Simulation summary

[DFT (PBEsol)] cubic Ta in Im3̄m, No. 229, random distribution of interstitial boron, 3.0 defects per 100 lattice sites: minimum B–B nearest-neighbor distance = 3.24 angstrom, shortest B–Ta distance = 2.08 angstrom, minimum Ta–Ta nearest-neighbor distance = 2.64 angstrom
[DFT (PBEsol)] cubic Mo in Im3̄m, No. 229, random distribution of interstitial boron, 3.0 defects per 100 lattice sites: minimum B–B nearest-neighbor distance = 2.82 angstrom, shortest B–Mo distance = 1.99 angstrom, minimum Mo–Mo nearest-neighbor distance = 2.43 angstrom
[DFT (PBEsol)] tetragonal MoSi₂ in I4/mmm, No. 139, randomly distributed substitutional B on Si sites, concentration 5% on the silicon sublattice, 3.2 per 100 sites overall: minimum B–B nearest-neighbor distance = 2.76 angstrom, shortest B–Mo distance = 2.47 angstrom, shortest B–Si distance = 2.39 angstrom, minimum Mo–Mo nearest-neighbor distance = 3.10 angstrom, shortest Mo–Si distance = 2.51 angstrom, minimum Si–Si nearest-neighbor distance = 2.53 angstrom
[DFT (PBEsol)] hexagonal WC in P6̄m2, No. 187, randomly distributed substitutional B on C sites, concentration 6% on the carbon sublattice, 2.9 per 100 sites overall: minimum B–B nearest-neighbor distance = 4.07 angstrom, shortest B–C distance = 2.82 angstrom, shortest B–W distance = 2.20 angstrom, minimum C–C nearest-neighbor distance = 2.81 angstrom, shortest C–W distance = 2.18 angstrom, minimum W–W nearest-neighbor distance = 2.82 angstrom